According to r²SCAN ΔSCF on r²SCAN+rVV10 geometries, an O atom (bonded to 2 O) of intact adsorbed O3 on (2×2)-O/Ru(0001) (0.25 ML, hcp hollow) (areal coverage of 0.99 per square nanometer) (remark: at best metastable, as a reacted form is lower) has an O 1s core-level binding energy (CLBE, Fermi-level reference, aligned to one measured peak) of 532.22 eV.
According to HSE06 ΔSCF on r²SCAN+rVV10 geometries, a surface O atom (bonded to Ti, and to Ti of the adsorbate; level with the adsorbate-free surface's top heavy atom; one of 2 alike) beside the adsorbed product of the step O-H* + O-TiCl3* → (O)2TiCl2* + HCl (earlier: TiCl4 binds at O-H and loses Cl as HCl) on hydroxylated anatase TiO2(001), with 4.7 terminal OH per nm² (coverage 0.78 per nm²) (remark: its lab check passed, but had no case like this; the real surface's full reconstruction is left out; the product may have lower forms) has an O 1s BE (vs. E_vac of the adsorbate-free surface, one-point calibration to experiment) of 536.10 eV and a ΔEB(O 1s) relative to the substrate line of 0.35 eV.